La2CoSn (space group R3m, no. 160) by PBEsol => average v_F 2.482 10⁵ m/s, arithmetic mean of the Voigt and Reuss shear moduli 27.48 GPa, E_Hill 70.55 GPa, elastic stiffness coefficient c11 100.5 GPa, elastic stiffness coefficient c12 57.17 GPa, elastic stiffness coefficient c13 37.46 GPa
LaScNiCu (space group Amm2, no. 38), in the unit cell of LaYNiCu by v2-sregTM (remark: doubtful) => average v_F 2.898 10⁵ m/s
IrPt (space group Pmma), on the lattice of CoPt by PBEsol (remark: doubtful) => average v_F 3.477 10⁵ m/s
germanium antimonide (GeSb) (space group Fm-3m, no. 225), in the unit cell of AuSb by SCAN+rVV10 (remark: doubtful) => average v_F 15.51 10⁵ m/s